Calculated properties

crystal; system; theory; remark; E_B(In 3d5/2) (adsorbate-free surface E_vac = 0, calibrated to one experimental line) [eV]
In2O3(111) (bixbyite, hydroxylated, bridging OH: 3.4 nm⁻²); "surface In atom (bonded to 5 O, and to O of the adsorbate; 1.4 Å below the adsorbate-free surface's top heavy atom; one of 2 alike) beside reacted HCOOH (split into CHO2 (on In) and H (on O)), coverage 0.56 × 10¹⁴ cm⁻²"; HSE06 ΔSCF on r²SCAN+rVV10 geometries; "its calibration, in a metal, may not carry over; other products may be lower"; 448.53